Calculated properties

Within Boltzmann equation in the hybrid HSE06, alpha-cobaltous sulfate (remark: without scattering by spins) is found to have an anisotropy factor κ_lat(max)/κ_lat(min) at room temperature from the BTE with the HSE06 hybrid functional of 1.57, a κ_L along the lowest-κ direction at room temperature (HSE06, BTE) of 3.67 W m-1 K-1 and an average κ_L at room temperature (HSE06, BTE) of 4.63 W m-1 K-1.
Within r2SCAN+rVV10, ZnBeTe2 (I-42d) (temperature: 300) is found to have a max. principal κ_L (300 K, BTE, r2SCAN) of 17.11 W m-1 K-1, an isotope-pure κ_ph at room temperature, averaged over directions (BTE, r2SCAN) of 17.69 W m-1 K-1, a Γ_4ph/Γ_total of heat-carrying phonons at room temperature (r2SCAN, BTE) of 9.8 %, a κ-weighted median phonon MFP (r2SCAN, BTE, 300 K) of 201.8 nm, an aa component of the lattice thermal conductivity tensor at room temperature (BTE with r2SCAN force constants) of 17.11 W m-1 K-1 and a r2SCAN lattice thermal conductivity κ_L in the b direction at room temperature from the phonon Boltzmann equation of 17.11 W m-1 K-1.
Ti3Zn2Ga (Cmmm) was studied in r2SCAN, from the optical spectrum, where its free-carrier plasma energy equals 4.04 eV.
A (10-14)-oriented surface of Y2GaTe (R-3m) was studied in r2SCAN meta-GGA, where its surface energy per unit area equals 0.73 J/m².
Within Boltzmann equation in PET-OMat, on a structure that the potential relaxed and DFT didn't, Cu11Nb6O26 (P-1) (temperature: 300) is found to have an average fractional linewidth Γ/ω at room temperature from the phonon BTE with an ML potential of 4.41 %, a proportion of lattice thermal conductivity due to interband phonon tunnelling at room temperature (Boltzmann transport, machine-learned interatomic potential) of 35.51 %, a MLIP-BTE ratio of four-phonon to total scattering for heat-conducting modes at room temperature of 8.9 % and a phonon mean free path at which the normalized cumulative κ_L reaches 0.5 (BTE with an MLFF, T = 300 K) of 13.5 nm.
Cu2Zn (P-3m1) was studied in r2SCAN meta-GGA, where its cell volume per atom equals 12.2 Å³/atom.
Within r2SCAN+rVV10, Sc4SiTe3 (P2/c) is found to have a shear modulus of 42 GPa and a tensile modulus of 105 GPa.
Within r2SCAN, from the optical spectrum, Mn4GaAl5 (C2/m) is found to have a free-carrier plasma energy of 4.01 eV.
Within r2SCAN meta-GGA, AlGeO3 (P-31m) is found to have a cell volume per atom of 12.5 Å³/atom.
Within r2SCAN meta-GGA, BaSr2OsO6(O2) (P2/m) is found to have a magnetic moment of 0.00 μB per atom.
Within r2SCAN meta-GGA, MgAg3Ga (P2_1/c) is found to have a shear modulus of 24 GPa and a tensile modulus of 66 GPa.
magnesium manganese(III) oxide (MgMn2O4) (I4_1/amd) was studied in Meep, on r2SCAN with the gap of HSE06, where its polarization extinction ratio (PER) of the wire grid at 193 nm equals 32.4 dB and its wire-grid transmittance T at λ = 193 nm equals 22 %.
Within r2SCAN meta-GGA, tricopper nitride (Cu3N) (Pm-3m) is found to have a shear modulus of 41 GPa and a tensile modulus of 112 GPa.
Within r2SCAN meta-GGA, ordoñezite (zinc antimonate) is found to have a mass per unit volume of 6.58 g/cm^3, a decomposition energy ΔE_d (compound minus competing phases) of -117 meV atom⁻¹ and a cohesive energy E_c of 4.19 eV per atom. Measurements on it find a density of 6.75 g/cm³ (tetragonal, C4 type).
La3In5O12 (Ia-3d) was studied in r2SCANh, where its cell volume per atom equals 14.8 Å³/atom.
InSb2Te4 (R-3m) was studied in r2SCAN+rVV10, with independent particles, where its Im(ñ) of the film at 248 nm equals 1.89 and its n_film(248 nm) equals 0.86.
Within DD-RSH-CAM with spin-orbit coupling, iridium dinitride (IrN2) (P2_1/c) is found to have a calculated electronic band gap of 0.79 eV.
Within r2SCAN meta-GGA, PuIr3B2 (P6/mmm) is found to have a mass per unit volume of 17.30 g/cm^3, a decomposition energy ΔE_d (compound minus competing phases) of -3 meV atom⁻¹, a cohesive energy E_c of 6.84 eV per atom and a D(E_F) of 0.32 per eV per atom.
Th3CoPd2 (P21/m) was studied in r2SCAN meta-GGA, where its formation enthalpy equals -0.56 eV per atom.
A (10-11)-oriented surface of Ta3Cr8Al (P3m1) (non-spin-polarized) was studied in r2SCAN meta-GGA, where its surface energy per unit area equals 3.45 J/m².
Within r2SCAN meta-GGA, a (100)-oriented surface of TiGe2O6 (C2/c) is found to have a surface energy per unit area of 0.66 J/m².
ZnScGaO4 (R3m) was studied in DD-RSH-CAM with spin-orbit coupling, where its calculated bandgap difference (lowest direct − fundamental, DD-RSH-CAM) equals 0.00 eV.
K2NiF4-type calcium orthosilicate was studied in r2SCAN meta-GGA, where its formation enthalpy equals -3.17 eV per atom. In experiments on Ca2SiO4 (phase not stated), the formation enthalpy is -2307.5 kJ/mol, or -3.4165 eV/atom (single crystal, 298 K).
A (001)-oriented surface of SrZrN2 (P4/nmm) was studied in r2SCAN+rVV10, where its surface energy per unit area equals 1.07 J/m².
Within r2SCAN meta-GGA, tetragonal lanthanum oxide fluoride (P4/nmm) is found to have a calculated E_g^dir of 5.14 eV.
Nb2PdSe6 (C2/m) was studied in r2SCAN+rVV10, where its cell volume per atom equals 22.2 Å³/atom.
Within time-dependent r2SCAN, CuAlOTe (P4/nmm) is found to have an energy loss at the strongest EEL peak by time-dependent density functional theory of 19.4 eV.
Within Boltzmann equation in r2SCAN, Mg2AgAlPo4 (I-42m) is found to have a ratio of coherence conductivity κ_c to total lattice thermal conductivity κ_L at room temperature (BTE with the r2SCAN functional) of 4.00 %, a r2SCAN Boltzmann-transport lattice thermal conductivity anisotropy (highest/lowest direction) at room temperature of 1.08, a minimum principal component of κ_ph(300 K) from the BTE at the r²SCAN level of 1.37 W m-1 K-1, a mean relative phonon linewidth at room temperature (BTE, r2SCAN) of 2.50 % and a r2SCAN direction-averaged lattice thermal conductivity κ_L at room temperature of 1.45 W m-1 K-1.
Within r2SCAN+rVV10, CeHf3O8 (P-1) is found to have a mass per unit volume of 9.27 g/cm^3, a decomposition energy ΔE_d (compound minus competing phases) of 64 meV atom⁻¹ and a cohesive energy E_c of 7.71 eV per atom.
BeCdGe2Sb4 (I-4) was studied in Boltzmann equation in r2SCAN, where its ratio of coherence conductivity κ_c to total lattice thermal conductivity κ_L at room temperature (BTE with the r2SCAN functional) equals 0.30 %, its r2SCAN Boltzmann-transport lattice thermal conductivity anisotropy (highest/lowest direction) at room temperature equals 1.24, its minimum principal component of κ_ph(300 K) from the BTE at the r²SCAN level equals 10.27 W m-1 K-1, its mean relative phonon linewidth at room temperature (BTE, r2SCAN) equals 0.69 % and its r2SCAN direction-averaged lattice thermal conductivity κ_L at room temperature equals 11.9 W m-1 K-1.
LaAg4Si2 (Cmmm) was studied in r2SCAN meta-GGA, where its CIELAB a* − b* equals -1.9.
Within r2SCAN meta-GGA, TaW7 (P4/mmm) is found to have a shear modulus of 146 GPa and a tensile modulus of 377 GPa.